| crystal | symmetry | case | measured | theory | remark | result |
|---|---|---|---|---|---|---|
| zinc blende SiC | - | B on the Si site | SiC (3C, F-43m): defect level above the valence band = 0.3 eV (for B, acceptor, shallow boron level) | HSE | not checked against measurements | acceptor ionization energy (0/1-) 0.35 eV |
| B4 ZnO | - | pair made of H in an interstitial position and a Zn vacancy, N↑ − N↓ equivalent to 1 μB at q = 0 and 0 μB at q = -1 | - | r²SCAN | depends on the cell's size; this method missed its lab check | acceptor ionization energy (0/1-) 0.21 eV; transition level ε(0/1-) measured down from the CBM 1.05 eV |
| Hf1 O4 Zr1 | Pc | pair made of Ti on the Hf site and Al on the Hf site, chemically ordered alloy, most stable configuration at every charge state | - | HSE | its two charges lie on unlike sites or axes; not checked against measurements | transition level ε(1-/2-) measured from the VBM 3.94 eV; dε(-1/-2)/dP, referenced to the VBM 27 meV/GPa; ∂(E$_{CBM}$ − ε(-1/-2))/∂P -16 meV/GPa |
| C-type Sc$_{2}$O$_{3}$ | - | K on the Sc site, 8a site, CN = 6 (O), d$_{avg}$ = 2.12 Å | - | DD-RSH-CAM | a charge may not be stable; the host's gap may be too wide | transition level ε(1-/2-) measured from the VBM 2.18 eV; transition level ε(1-/2-) measured down from the CBM 5.10 eV |